{"formula": "Si(100)-(2×1), with one Cl on each dimer atom", "case": "reaction HfCl4 → HfCl3* + Cl* (opening one of the surface's Si-Si bonds), 1.18 nm² cell", "xc": "r2SCAN+rVV10", "final-state (FS) bond length of the new Hf–Si bond [Å]": 2.81, "final-state (FS) bond length of the new Cl–Si bond [Å]": 2.07}